TASK gives a V_As–2H complex near the Al₂O₃/Ga-terminated GaAs(001) interface (1.7 Å into the GaAs from interface 1, the upper cation-terminated (001) face of GaAs against Al2O3) (remark: one site in one model; one charge is only metastable; includes a wider rearrangement of the stack; the same calculation in HSE06 missed its lab check) a defect transition level (-1/-2) above E_V of GaAs of 1.60 eV and a defect transition level (-1/-3) above E_V of GaAs of 1.66 eV.